Calculated properties

HSE06@PBE run on willemite-II Si3N4 [I-43d], -1.5% biaxial strain in the (111) plane, other dimensions held finished: calculated smallest direct gap = 5.719 eV [lab value: unstrained Si3N4 (c (cubic), Fd-3m): band gap = 4.8 eV]